DFT results

formula, case, method, remark, substitution energy [eV]
SC16 gallium(III) arsenide, "Si replacing Ga (SiGa), 1-in-32 replacement", r2SCAN+SOC, doubtful: it includes the strain energy of another functional's geometry, 1.1